First-principles data

ordered Rb0.5K0.5DyS2 (C2/m, no. 12), -1% (001) biaxial strain
functional: PBE
N(E) within ~0.2 eV of EF: 1.204 states/eV per atom
spin polarization near the Fermi level: -100 %
highest spin moment of any atom: 4.814 μ_B
strain-induced change in total energy: 1.517 meV per atom
average of the two in-plane principal stresses (tension taken as positive): -0.919 GPa